DFT (r2SCAN) predicts that Hf2TiZr6Ag3 in Cmmm (-1.5% (001) biaxial strain) has an average volume per atom of 20.7 Å³ per atom.